DFT results

Within r2SCAN+D3(BJ), Bi2O3 (Fd-3m, No. 227) is found to have a lattice constant a of 11.18 Å, a density of 8.850 g/cm³, a mean distance to the nearest neighbour of 2.117 Å, a shortest distance from O to its first shell of neighbours of 2.117 Å and a longest distance from O to its first shell of neighbours of 2.117 Å. When Bi2O3 (α, P21/c) is measured, the density is 9.2 g/cm³ (directly measured density).
Sn3SiO8 (R-3, No. 148) (uniaxial ε_[11-20] = +3%, ε⊥ = 0) was studied in DFT-PBE, where its electron effective mass equals 0.13 electron masses.